Computed values

Tl6WO12 (R-3) by DFT-r2SCAN => volume per atom 14 Å3/atom
LaPd3Si (P4/nmm), (101) surface by DFT-r2SCAN => surface energy γ 1.3 J/m2
W₃SeS₅ (Cmc2₁) by DFT-HSE06 => computed bandgap 1.5 eV
Ta₂NbW₅Os (112̄) surface (C2/m) by DFT-r2SCAN => WF 4.7 eV
SmFeC₂ (Amm2) by DFT-r2SCAN (remark: 4f moments left out) => site magnetic moment (max.) 1.89 μ_B, magnetization 0.00 T, magnitude of the spin polarization at the Fermi level 0.00 %, magnetic energy difference ΔE = E_other − EFM (lowest-energy other order) -78 meV per magnetic atom
RbCrTiO₄ (P2₁/m) by DFT-r2SCAN => bulk modulus B0 84 GPa
LaPt₃Ga₂ (P6/mmm) by DFT-r2SCAN => formation energy from the elements -1.0 eV atom⁻¹
K₃Sr₅Ge₄Ta₄O₂₄ (P4/mmm), neutral O vacancy defect by DFT-r2SCAN => net magnetic moment of the vacancy supercell relative to the pristine supercell 0.00 μ_B